At the CCSD(T)//ωB97X-D3(BJ) level, gaseous Si(OMe)2(OEt) (name: ethoxodimethoxosilicon) (remark: not checked against measurements) shows a vertical ionization energy of 7.54 eV, an adiabatic ionization energy of 5.94 eV, a vertical electron affinity of 0.55 eV, an adiabatic electron affinity of 1.46 eV and an anion vertical detachment energy of 2.35 eV. According to r2SCAN with semicore states, a Ga atom (bonded to 5 O at 1.84 to 2.08 Å) in non-crystalline Ga-Zn oxide of metal composition Ga:Zn = 5:1 (defect-free, quenched sample 7) (remark: such values missed their lab check; a learned potential made the glass) has a quadrupole coupling C_Q of ⁷¹Ga of 24.1 MHz. According to ωB97M-V//ωB97X-D3(BJ), the gas-phase dissociative electron attachment e⁻ + YPhCl2 → YCl2 + Ph⁻ (remark: not checked against measurements) has a thermochemical threshold energy at 0 K of 2.38 eV. At the GGA-PBEsol level, the band of the rock of CH3 bonded to Si (mixed with the antisymmetric Si-C stretch of CH3 bonded to Si; the 3rd highest in wavenumber of 3 such; 3 modes per cell) at the reacting site after the step SiMe3(NMe2) → SiMe3* + NMe2* on Mo(110) with 0.5 ML O in threefold hollows, (2×1) (1.1 nm² cell) (remark: such values missed their lab check in r2SCAN+rVV10; the product may have lower forms) shows a harmonic wavenumber (intensity-weighted mean) of 653 cm-1. At the r2SCAN+rVV10 level, layered hexagonal AlN co-doped with 8.33 cat% Zn and 8.33 cat% Zr, held flat (clamped to the wurtzite phase's (0001) plane at 0% biaxial strain, one quasi-random Al40Zn4Zr4N48 cell) shows an effective coordination number of Al of 3.5, a mean bond length of Al of 1.832 Å, an effective coordination number of Zn of 3.4, a mean bond length of Zn of 1.940 Å, an effective coordination number of Zr of 4.1 and a mean bond length of Zr of 2.019 Å. According to DD-RSH-CAM, Si_Se in triclinic ordered GeSe0.75S0.25 (P-1, No. 2) (an ordered alloy, on the 2i site with 3 Ge neighbours at a mean 2.57 Å) (remark: a charge may not be stable) has a transition level above valence band (+4/+2) of 0.14 eV, a transition level below conduction band (+4/+2) of 1.27 eV, a transition level above valence band (0/-1) of 0.59 eV, a transition level below conduction band (0/-1) of 0.82 eV, a transition level above valence band (-1/-2) of 0.62 eV and a transition level below conduction band (-1/-2) of 0.79 eV. At the r2SCAN meta-GGA level, an O atom (bonded to 1 In and 3 Zn; 3.07 Å from the defect) at an O vacancy (charge +2; the missing O was bonded to 1 In and 2 Zn; nearest metals Zn at 2.0 Å, Zn at 2.1 Å, In at 2.3 Å, Zn at 3.2 Å and In at 3.6 Å) in non-crystalline In-Zn oxide of metal composition In:Zn = 5:1 (remark: not checked against measurements; a learned potential made the glass; without the cell's charged background, about 0.2 eV higher per unit of positive charge; with the core hole its sign may differ) shows an initial-state O 1s binding-energy shift (relative to its element's mean in the defect-free film) of -0.12 eV and an initial-state O 1s binding-energy shift (relative to the same atom without the defect) of 0.16 eV. According to binary-encounter-Bethe (BEB) theory on Hartree-Fock orbitals with an ωB97M-V threshold, gaseous GaH2(NiPr2) (name: (diisopropylamido)dihydridogallium) (remark: this method missed its lab check) has a peak total electron-impact ionization cross section of 21.6 Å². At the r2SCAN ΔSCF on r2SCAN+rVV10 geometries level, a surface O atom (bonded to 3 In, and to In of the adsorbate; 0.4 Å below the adsorbate-free surface's top heavy atom) beside the adsorbed product of the step O-InMe2* + H2O → O-InMe(OH)* + CH4 (earlier: InMe3 binds at O-H and loses Me as CH4) on In2O3(111) (bixbyite, hydroxylated, bridging OH: 3.4 nm⁻²) (coverage 0.56 per nm²) (remark: its lab check passed, but had no case like this; the product may have lower forms) shows a core-level O 1s binding energy (from the vacuum level of the adsorbate-free surface, calibrated to one measured line) of 534.23 eV, a core-level O 1s binding-energy shift (relative to the substrate's own line) of 0.36 eV, an initial-state part of the O 1s shift (relative to the substrate's own line) of 0.20 eV and a final-state (screening) part of the O 1s shift (relative to the substrate's own line) of 0.16 eV. At the rev-vdW-DF2 level, the HCOOH* → COOH* + H* step on ruthenium(0001) carrying 1.9 preadsorbed 1,3-cyclohexadiene (chd) molecules per nm² (1.59 nm² cell, chd: 1,3-cyclohexadiene) (remark: this method missed its lab check on clean surfaces' barriers) shows an activation barrier from the adsorbed reactant of 0.26 eV and a reverse activation barrier from the separately adsorbed products of 1.01 eV. According to HSE06 on r2SCAN+rVV10 geometries, a bilayer of GaSe-type In2SeTe (Se-In-In-Te from the bottom) in AbbA BaaB stacking (sites lettered from the bottom, anions in capitals) (remark: not checked against measurements) has a valence band maximum relative to the vacuum above (at 0.15 of the way from Γ to K) of -5.571 eV, a share of the valence band maximum on layer 1 from the bottom of 60 %, a share of the valence band maximum on layer 2 from the bottom of 40 %, a conduction band minimum relative to the vacuum above (at Γ) of -4.030 eV, a share of the conduction band minimum on layer 1 from the bottom of 36 % and a share of the conduction band minimum on layer 2 from the bottom of 64 %. According to HSE06 hybrid DFT, Ga on Al's site next to Ge on Al's site in wurtzite AlN (P63mc) (charge 0, spin 1/2, about Cs symmetry, nucleus: Ga with 4 N at 1.93 to 1.98 Å, part of the defect, 3.21 Å from the atom with the most spin) (remark: this charge is never the stable one) has a quadrupole coupling eQVzz/h of ⁶⁹Ga of 10.0 MHz, a field-gradient asymmetry η of 0.40 and a net spin on the atom (in its Voronoi cell) of 0.000 electrons.